Q: What does r2SCAN give for Cd3As2O8 in P-1, #2 (lattice fixed to that of Cu3As2O8)?
A: The mean NN distance is 1.757 Å and the avg. NN distance at the Cd site (4 neighbors) is 2.158 Å.

Task: estimate the PET-OMat-S (machine-learned potential) result for TaNb2W3C3 in P3m1, #156.
Answer: frequency of the lowest Γ-point optical mode (negative values denote imaginary frequencies) 47.56 1/cm

Task: estimate the PET-OMAD-S (machine-learned potential) result for ScTiW4 in F-43m, #216.
Answer: speed of sound (longitudinal, polycrystalline) 4.882 km s⁻¹, transverse wave speed cT in a polycrystalline solid 2.506 km s⁻¹ and Debye temperature from elastic wave velocities 322.2 K

Task: estimate the r2SCAN result for K4AuCl3 in Pm-3m, #221.
Answer: direction-averaged hole mass mh (harmonic mean) 3.632 m₀

Q: What does PBEsol give for ordered Mg0.4Hg0.6Se0.6Te0.4 in R3m, #160 (biaxially strained by -3% in the (0001) plane)?
A: The energy relative to the unstrained structure is 13.18 meV/atom and the average in-plane normal stress (+ tensile, − compressive) is -2.358 GPa.

Task: estimate the MACE-MPA-0 (machine-learned potential) result for PdAl2 in P-62m, #189.
Answer: frequency of the lowest Γ-point optical mode (negative values denote imaginary frequencies) 59.86 1/cm

Q: What does PBEsol give for Mg2HgO3 in P-6m2, #187?
A: The frequency of the lowest Γ-point optical mode (negative values denote imaginary frequencies) is -171.3 1/cm.

Task: estimate the r2SCAN result for SrAu2GeS2Se2 in C2 (on the lattice of SrAg2GeS2Se2).
Answer: mean NN distance 2.425 Å and avg. NN distance at the Au site (5 neighbors) 2.710 Å